DFT (r2SCAN) predicts that an O atom (bonded to 4 Zn; 3.83 Å from the defect) at interstitial H (charge -1; as a hydroxyl; nearest metals Zn at 2.0 Å, Zn at 2.3 Å, Zn at 2.5 Å, Zn at 2.5 Å and Zn at 2.8 Å) in amorphous In-Zn mixed oxide with a molar In-to-Zn ratio of 1:5 (remark: such values missed their lab check; a learned potential made the glass; it may ionize in a larger cell; metals trap two of the electrons, and in HSE06 such forms are almost never as stable as charge +1) has a C_Q(¹⁷O) of -0.92 MHz and an EFG tensor asymmetry of 0.63. r2SCAN on HSE06 geometries gives Y on C's site in C (Fd-3m) (charge +2, spin 3/2, about C3v symmetry, nucleus: C with 3 C at 1.50 Å and 1 Y at 2.05 Å, 3.13 Å from the atom with the most spin) (remark: the ground state is unsure) a N↑ − N↓ in the atom's Voronoi cell of 0.102 electrons.